| Crystal | Symmetry | System | Functional | Remark | Result |
|---|---|---|---|---|---|
| Mg$_{2}$In$_{2}$Te$_{5}$ | C2, no. 5 | temperature: 300 | Boltzmann equation in r²SCAN+rVV10 | - | mean lattice thermal conductivity in r2SCAN with dispersion forces at 300 K 2.61 W/(m K); lattice thermal conductivity in its worst direction at 300 K by the Boltzmann equation in r2SCAN 2.21 W/(m K); ratio of the best direction's lattice thermal conductivity to the worst's at 300 K by the Boltzmann equation in r2SCAN 1.50; mean width of the phonons, as a share of their frequency, at 300 K by the Boltzmann equation in r2SCAN 1.26 %; share of the lattice thermal conductivity that is tunnelling between modes at 300 K by the Boltzmann equation in r2SCAN 1.89 % |
| AgCuHgGeSe$_{4}$ | I-4, no. 82 | temperature: 300 | Boltzmann equation in r²SCAN+rVV10 | without scattering by electrons | mean lattice thermal conductivity in r2SCAN with dispersion forces at 300 K 0.41 W/(m K); lattice thermal conductivity in its worst direction at 300 K by the Boltzmann equation in r2SCAN 0.35 W/(m K); ratio of the best direction's lattice thermal conductivity to the worst's at 300 K by the Boltzmann equation in r2SCAN 1.27 |
| CaMgZnAs$_{2}$ | P3m1, no. 156 | temperature: 300 | Boltzmann equation in r²SCAN+rVV10 | - | mean lattice thermal conductivity in r2SCAN with dispersion forces at 300 K 4.81 W/(m K); lattice thermal conductivity in its worst direction at 300 K by the Boltzmann equation in r2SCAN 3.74 W/(m K); ratio of the best direction's lattice thermal conductivity to the worst's at 300 K by the Boltzmann equation in r2SCAN 1.43; mean width of the phonons, as a share of their frequency, at 300 K by the Boltzmann equation in r2SCAN 1.17 %; share of the lattice thermal conductivity that is tunnelling between modes at 300 K by the Boltzmann equation in r2SCAN 2.10 % |
| ZnBeTe2 | I-42d | temperature: 300 | Boltzmann equation in r²SCAN+rVV10 | - | mean lattice thermal conductivity in r2SCAN with dispersion forces at 300 K 16.7 W/(m K); lattice thermal conductivity in its worst direction at 300 K by the Boltzmann equation in r2SCAN 15.87 W/(m K); ratio of the best direction's lattice thermal conductivity to the worst's at 300 K by the Boltzmann equation in r2SCAN 1.08; mean width of the phonons, as a share of their frequency, at 300 K by the Boltzmann equation in r2SCAN 0.51 %; share of the lattice thermal conductivity that is tunnelling between modes at 300 K by the Boltzmann equation in r2SCAN 0.85 % |
| MgGa$_{2}$S$_{4}$ | I-4, no. 82 | temperature: 300 | Boltzmann equation in r²SCAN+rVV10 | - | mean lattice thermal conductivity in r2SCAN with dispersion forces at 300 K 10.17 W/(m K); lattice thermal conductivity in its worst direction at 300 K by the Boltzmann equation in r2SCAN 8.76 W/(m K); ratio of the best direction's lattice thermal conductivity to the worst's at 300 K by the Boltzmann equation in r2SCAN 1.48; mean width of the phonons, as a share of their frequency, at 300 K by the Boltzmann equation in r2SCAN 0.80 %; share of the lattice thermal conductivity that is tunnelling between modes at 300 K by the Boltzmann equation in r2SCAN 1.00 % |
| Y$_{3}$InTe$_{2}$ | C2/m, no. 12 | temperature: 300 | Boltzmann equation in r²SCAN+rVV10 | without scattering by electrons; metallic, and in good metals electrons carry most of the heat; the lattice part leaves out scattering by electrons, so may be too high | mean lattice thermal conductivity in r2SCAN with dispersion forces at 300 K 11.4 W/(m K); lattice thermal conductivity in its worst direction at 300 K by the Boltzmann equation in r2SCAN 9.93 W/(m K); ratio of the best direction's lattice thermal conductivity to the worst's at 300 K by the Boltzmann equation in r2SCAN 1.27 |
| Bi$_{10}$Te$_{3}$ | R-3m, no. 166 | - | Boltzmann equation in r²SCAN+rVV10 | without scattering by electrons; metallic, and in good metals electrons carry most of the heat; the lattice part leaves out scattering by electrons, so may be too high | mean lattice thermal conductivity in r2SCAN with dispersion forces at 300 K 1.6 W/(m K) |
| MgSc2S4 | Fd-3m | temperature: 300 | Boltzmann equation in r²SCAN+rVV10 | - | mean lattice thermal conductivity in r2SCAN with dispersion forces at 300 K 10.44 W/(m K); lattice thermal conductivity in its worst direction at 300 K by the Boltzmann equation in r2SCAN 10.44 W/(m K); ratio of the best direction's lattice thermal conductivity to the worst's at 300 K by the Boltzmann equation in r2SCAN 1.00; mean width of the phonons, as a share of their frequency, at 300 K by the Boltzmann equation in r2SCAN 1.08 %; share of the lattice thermal conductivity that is tunnelling between modes at 300 K by the Boltzmann equation in r2SCAN 4.51 % |